DFT results

Formula & Symmetry & Functional & Remark & Result \\
\hline
gamma-TiCu & P4/nmm & r2SCAN meta-GGA & - & rms displacement along one axis at 298 K (Ti) 0.070 Å; rms displacement along one axis at 298 K (Cu) 0.086 Å \\
Er$_{3}$CuGeS$_{7}$ & P6$_{3}$ & r2SCAN meta-GGA & signs depend on the cell's orientation & piezoelectric strain coefficient (d14) 2.1 pC/N; piezoelectric strain coefficient (d15) 7.1 pC/N; piezoelectric strain coefficient (d31) 17.7 pC/N; piezoelectric strain coefficient (d33) -52.4 pC/N \\